formula; case; method; remark; onset of the O K-edge absorption (where the cross-section reaches 0.25 Mb) [eV]; centroid of the O K-edge absorption (over 528 to 548 eV) [eV]; peak energy of the O K-edge absorption (1st of 3 peaks) [eV]; peak energy of the O K-edge absorption (2nd of 3 peaks) [eV]; peak energy of the O K-edge absorption (3rd of 3 peaks) [eV]
InGaZnO₄ in a low-density amorphous state at 5.24 g/cm³; "O atom (of a hydroxyl; neighbours Zn at 1.97 Å (which has 4 O), Zn at 2.17 Å (4 O), In at 2.20 Å (5 O); H at 0.970 Å; 0.97 Å from the defect) at interstitial H (charge +1; as a hydroxyl; nearest metals Zn at 2.4 Å, In at 2.6 Å, Zn at 2.6 Å, Zn at 2.8 Å and In at 2.9 Å), spectral broadening 1 eV, measured ZnO peak used as the energy calibration standard"; r²SCAN with a full core hole; "such values missed their lab check; a learned potential made the glass"; 533.66; 539.44; 536.1; 541.8; 546.8